{"formula": "LiMnPd14S16 (10-1)", "sg": "No. 8", "xc": "DFT (r2SCAN)", "remark": "may be polar", "surface energy γ [J/m²]": 0.93}